Task: estimate the PBEsol result for YNbSe4 (I41/a).
Answer: volume per atom 25.4 A^3/atom

Q: What does r2SCAN+D3(BJ)-ATM give for AlIn₃As₄ (P3m1, trigonal) (+1.5% (0001) biaxial strain)?
A: The strain energy Es is 4.978 meV atom⁻¹ and the average in-plane stress (tensile positive) is 1.948 GPa.

Q: What does MACE-MPA-0 (machine-learned potential) give for Y₂OH₄ (R-3m, rhombohedral)?
A: The enthalpy of formation is -1.35 eV per atom.

In experiments on Sb (amorphous), the band gap is 0.1 eV.
Q: What does HSE06 give for rhombohedral Sb?
A: The calculated VBM–CBM gap is 0.00 eV.

Task: estimate the r2SCAN result for In₂CaO₄ (Fd-3m, cubic) (remark: without LO-TO splitting).
Answer: highest-frequency Γ mode without LO–TO splitting 598 cm^-1

Q: What does PBEsol give for Zr₄CN₃ (P-3m1, trigonal)?
A: The lowest zone-center optical phonon frequency (negative if imaginary) is 115.0 cm^-1, the basal-plane ρe-ph at 300 K is 29.71 micro-ohm cm, the c-axis resistivity due to electron-phonon scattering at 300 K is 11.12 micro-ohm cm, the electron-phonon coupling constant λ is 0.391 and the electron mean free path at 300 K is 8.211 nm.

Q: What does r2SCAN+D3(BJ)-ATM give for CaBaOS (P6₃mc, hexagonal)?
A: The calculated smallest direct gap is 4.015 eV.

Task: estimate the LDA result for HfTi3N4Br4 (Pm) (remark: doubtful: it includes the strain energy of another functional's geometry).
Answer: mixing enthalpy with respect to R-3m TiNBr and R-3m HfNBr 13.31 meV atom⁻¹